PBE gives TaVO4 in Cmmm an a of 6.617 Å, a lattice parameter b of 6.742 Å, a unit-cell edge length c of 3.036 Å, a ρ_calc of 7.256 g cm⁻³, an average nearest-neighbor distance ⟨dNN⟩ of 2.003 Å and a smallest interatomic separation of 1.996 Å. PBEsol gives orthorhombic Sc3Al2N5(010) in No. 71 (8.8 Å thick) an electron affinity of 3.17 eV.